First-principles data

| compound | case | theory | remark | initial-state Ga 1s binding-energy shift (relative to its element's mean in the defect-free film) [eV] | initial-state Ga 1s binding-energy shift (relative to the same atom without the defect) [eV] |
|---|---|---|---|---|---|
| amorphous GaZnO_x (Ga/Zn = 2/1) | Ga atom (bonded to 4 O; 3.49 Å from the defect) at an O vacancy holding one H (charge -1; as H on metal; the missing O was bonded to 3 Ga; nearest metals Ga at 1.6 Å, Ga at 1.7 Å, Ga at 2.2 Å, Zn at 3.3 Å and Ga at 3.5 Å) | r²SCAN | not checked against measurements; a learned potential made the glass; metals trap two of the electrons; without the cell's charged background, about 0.2 eV higher per unit of positive charge; with the core hole its sign may differ | 0.06 | -0.07 |
| amorphous GaZnO_x (Ga/Zn = 5/1) | Ga atom (bonded to 4 O; 2.48 Å from the defect) at interstitial H (charge -1; as a hydroxyl; nearest metals Ga at 2.4 Å, Ga at 2.5 Å, Ga at 2.5 Å, Ga at 2.6 Å and Zn at 2.6 Å) | r²SCAN | not checked against measurements; a learned potential made the glass; metals trap two of the electrons; includes a lasting rearrangement of the glass; without the cell's charged background, about 0.2 eV higher per unit of positive charge; with the core hole its sign may differ | -0.12 | 0.23 |